Within r2SCAN, NaRhS2 (No. 166) is found to have a formation energy per atom of -0.94 eV per atom.

Within LDA, Pt2Pd3 (No. 139) (remark: doubtful: it includes the strain energy of another functional's geometry) is found to have a formation energy per atom of 0.00 eV per atom.

InScY4Sb6 (Cm) was studied in MS-B86bl (remark: doubtful: it includes the strain energy of another functional's geometry), where its formation energy per atom equals -0.71 eV per atom.

Hf4V2CN (No. 164) was studied in r2SCAN, where its formation energy per atom equals -0.58 eV per atom.